According to DFT-r2SCAN, RbAlSiO4 (space group Pna2_1) has a calculated VBM–CBM gap of 5.19 eV.